Within transition-state theory on rev-vdW-DF2//r²SCAN+rVV10, HfI4 adsorbed on a full inhibitor layer of butylphosphonic acid (bound by BuPO3H2 + OH* → PC4H10O3* + H2O; 3.4 per nm²), less one molecule per cell, on a-SiO2 slab with 4.1 surface OH per nm² (supercell area of 1.45 nm²) (remark: not checked against measurements; one patch of a glass that a learned potential made; the slab has a lower form; with estimated vibrations) is found to have an activation energy of non-dissociative desorption at 250 °C (Arrhenius) of 1.85 eV, a log10(k_des/s⁻¹) for molecular desorption at 150 °C of -4.1, a log10(k_des/s⁻¹) for molecular desorption at 250 °C of 0.1 and a log10(k_des/s⁻¹) for molecular desorption at 350 °C of 3.0.
Within transition-state theory on rev-vdW-DF2//r²SCAN+rVV10, Hf(NO3)4 adsorbed on a full inhibitor layer of bis(dimethylamino)dimethylsilane (bound by SiMe2(NMe2)2 → SiC4H12N* + C2H6N*; 1.3 per nm²) on bare W(110) slab (supercell area of 1.48 nm²) (remark: not checked against measurements; the adsorbed precursor is ionized, so this holds only at about one per cell; with estimated vibrations) is found to have an activation energy of non-dissociative desorption at 250 °C (Arrhenius) of 0.76 eV, a log10(k_des/s⁻¹) for molecular desorption at 150 °C of 8.5, a log10(k_des/s⁻¹) for molecular desorption at 250 °C of 10.3 and a log10(k_des/s⁻¹) for molecular desorption at 350 °C of 11.5.
MoCl5 adsorbed on a full inhibitor layer of acetic acid (bound by AcOH + OH* → C2H3O2* + H2O; 5.7 per nm²) on wurtzite-structure (B4) CoO(0001) with 5.7 bridging OH per nm², standing in for the native oxide of cobalt (supercell area of 1.40 nm²) was studied in transition-state theory on optB88-vdW//r²SCAN+rVV10 (remark: not checked against measurements; its electronic state is in doubt; the adsorbed precursor is ionized, so this holds only at about one per cell; this method nearly closes the oxide's gap; with estimated vibrations), where its activation energy of non-dissociative desorption at 400 °C (Arrhenius) equals 0.97 eV, its log10(k_des/s⁻¹) for molecular desorption at 250 °C equals 7.2, its log10(k_des/s⁻¹) for molecular desorption at 400 °C equals 9.3 and its log10(k_des/s⁻¹) for molecular desorption at 550 °C equals 10.6.
Within transition-state theory on r²SCAN+rVV10, tricarbonyl(trimethylenemethane)ruthenium adsorbed on a full inhibitor layer of iodoethane (bound by EtI → C2H4* + I* + ½ H2; 2.5 per nm²) on bare Ru(0001) slab (supercell area of 1.57 nm²) (remark: not checked against measurements; with estimated vibrations) is found to have an activation energy of non-dissociative desorption at 250 °C (Arrhenius) of 0.57 eV, a log10 of the prefactor of molecular desorption in s⁻¹ at 250 °C of 17.6, a log10(k_des/s⁻¹) for molecular desorption at 150 °C of 10.7, a log10(k_des/s⁻¹) for molecular desorption at 250 °C of 12.1 and a log10(k_des/s⁻¹) for molecular desorption at 350 °C of 12.9.
Within transition-state theory on rev-vdW-DF2//r²SCAN+rVV10, Mo(CO)6 adsorbed on a full inhibitor layer of (dimethylamino)dimethyl(octyl)silane (bound by SiMe2(nOct)(NMe2) + H* → SiC10H23* + C2H7N; 2.7 per nm²) on a-Al2O3 slab with 7.2 surface OH per nm² (supercell area of 1.11 nm²) (remark: not checked against measurements; one patch of a glass that a learned potential made; the slab has a lower form; with estimated vibrations) is found to have an activation energy of non-dissociative desorption at 250 °C (Arrhenius) of 0.60 eV, a log10(k_des/s⁻¹) for molecular desorption at 150 °C of 9.2, a log10(k_des/s⁻¹) for molecular desorption at 250 °C of 10.6 and a log10(k_des/s⁻¹) for molecular desorption at 350 °C of 11.5.
Within transition-state theory on optB88-vdW//r²SCAN+rVV10, N,N-dimethylaniline adsorbed on a-Si3N4 surface bearing 4.3 NH2 groups and 4.3 NH groups per nm² (supercell area of 1.16 nm²) (remark: not checked against measurements; one patch of a glass that a learned potential made; the reference surface relaxed to a lower form; the slab has a lower form) is found to have an activation energy of non-dissociative desorption at 250 °C (Arrhenius) of 0.82 eV, a log10(k_des/s⁻¹) for molecular desorption at 150 °C of 7.7, a log10(k_des/s⁻¹) for molecular desorption at 250 °C of 9.6, a log10(k_des/s⁻¹) for molecular desorption at 350 °C of 10.8 and a log10(k_des/s⁻¹) for molecular desorption at 450 °C of 11.7.
Methoxo(methyl)bis(methylcyclopentadienyl)hafnium adsorbed on a full inhibitor layer of butanethiol (bound by BuSH + OH* → C4H9S* + H2O; 3.3 per nm²) on a-HfO2 slab with 6.7 surface OH per nm² (supercell area of 1.19 nm²) was studied in transition-state theory on HSE06-D3(BJ)//r²SCAN+rVV10 (remark: not checked against measurements; one patch of a glass that a learned potential made; with estimated vibrations), where its activation energy of non-dissociative desorption at 250 °C (Arrhenius) equals 0.97 eV, its log10(k_des/s⁻¹) for molecular desorption at 150 °C equals 7.1, its log10(k_des/s⁻¹) for molecular desorption at 250 °C equals 9.4 and its log10(k_des/s⁻¹) for molecular desorption at 350 °C equals 10.9.
HfCl4 adsorbed on a full inhibitor layer of butylphosphonic acid (bound by BuPO3H2 + OH* → PC4H10O3* + H2O; 4.7 per nm²), less one molecule per cell, on a-Ta2O5 slab with 4.7 surface OH per nm² (supercell area of 1.27 nm²) was studied in transition-state theory on optB88-vdW//r²SCAN+rVV10 (remark: not checked against measurements; one patch of a glass that a learned potential made; the reference layer relaxed to a lower form; the slab has a lower form; with estimated vibrations), where its activation energy of non-dissociative desorption at 250 °C (Arrhenius) equals 1.65 eV, its log10(k_des/s⁻¹) for molecular desorption at 150 °C equals -2.2, its log10(k_des/s⁻¹) for molecular desorption at 250 °C equals 1.6 and its log10(k_des/s⁻¹) for molecular desorption at 350 °C equals 4.1.